bare (111) face of Cu, one impact of a neutral 25 eV Ar atom, incident along the normal, aimed at a point 0.1 Å from the middle of the widest gap between the top atoms, on a line that passes 1.36 Å from Cu at the top and 1.47 Å from Cu at the top, slab at 0 K / r²SCAN molecular dynamics (remark: not checked against measurements; one trajectory, not a mean) / kinetic energy of the scattered Ar 2.17 eV / final-to-initial energy ratio of scattered Ar 8.7 % / off-normal exit angle of the reflected Ar projectile 3 degrees / total scattering angle of reflected Ar with respect to the incident beam direction 177 degrees
Si(100)-(2×1) with F-saturated dimers (1 F on each dimer Si), one impact of a neutral 15 eV Ar atom, incident along the normal, aimed at a point 0.1 Å from the highest Si atom, on a line that passes 0.59 Å from F 1.5 Å above the top and 0.10 Å from Si at the top, slab at 0 K / r²SCAN molecular dynamics (remark: not checked against measurements; one trajectory, not a mean) / kinetic energy of the scattered Ar 0.73 eV / final-to-initial energy ratio of scattered Ar 4.9 % / off-normal exit angle of the reflected Ar projectile 15 degrees / total scattering angle of reflected Ar with respect to the incident beam direction 165 degrees